Computed values

When Ag on the vanadium site in trigonal divanadium nitride (V2N) (P-31m) (rich limits set by the pure elements or spontaneous vacancies, ignoring other compounds) is calculated with r2SCAN (remark: not checked against measurements), the solution energy of Ag under V-rich conditions, relative to bulk Ag is 4.37 eV and the solution energy of Ag under N-rich conditions, relative to bulk Ag is 2.73 eV.

When the band of the O-H stretch of hydrogen-bonded OH bonded to Si (the lower in wavenumber of 2 such; one mode per cell) at the reacting site after the step O-HfCl3* + glycol → O-HfCl2(OCH2CH2OH)* + HCl (earlier: HfCl4 binds at O-H and loses Cl as HCl) on α-cristobalite SiO2(101) surface with 4.9 single silanol groups per nm² (1.6 nm² cell) is calculated with rev-vdW-DF2 (remark: such values missed their lab check in r2SCAN+rVV10; the product may have lower forms), the harmonic frequency is 3126 cm^-1.

When the band of the symmetric C-H stretch of CH3 bonded to Si (3 modes per cell) at the reacting site after the step O-H* + SiMe3(NMe2) → O-SiMe3* + HNMe2 on amorphous HfO2 with 6.7 OH per nm² (1.2 nm² cell) is calculated with rev-vdW-DF2 (remark: one small patch, and a learned potential made the glass; the product may have lower forms), the average bond length for the stretching mode is 1.104 Å.

When atomic Al adsorbed on Al/Rh-terminated RhAl(110) precovered with 4.9 AlCl per nm² (1.01 nm² cell) is calculated with r2SCAN+rVV10//rev-vdW-DF2 (remark: the same calculation in rev-vdW-DF2 missed its lab check on clean surfaces), the formation energy, Al(s) reference is -0.19 eV and the change in E_ads with respect to the pristine surface (positive = less strongly bound) is 0.36 eV.